Computed values

r²SCAN predicts that an O vacancy holding one H in amorphous In-Ta oxide (In:Ta = 5:1) (charge -1, with H bonded to Ta at 1.85 Å, In at 1.95 Å, and 2.37 Å from the nearest O) (remark: a learned potential made the glass; this method's wavenumbers just missed their lab check) has a top harmonic frequency among the H vibrations of 1769 1/cm and a QTAIM charge of H of -0.52 e.

r²SCAN predicts that interstitial hydrogen in amorphous indium tin zinc oxide (In:Sn:Zn = 3:1:2) (charge -1, with H bonded to Zn at 1.67 Å, Zn at 1.74 Å, and 2.71 Å from the nearest O) (remark: a learned potential made the glass; this method's wavenumbers just missed their lab check) has a top harmonic frequency among the H vibrations of 1389 1/cm and a QTAIM charge of H of -0.42 e.